Computed values

When gaseous GaF3(thf)⁻ (doublet, in loosely held pieces, anion of: trifluoro(tetrahydrofuran)gallium) is calculated with ωB97X-D3(BJ), the closest Ga-F distance is 1.828 angstrom and the d(Ga–O) is 5.141 angstrom.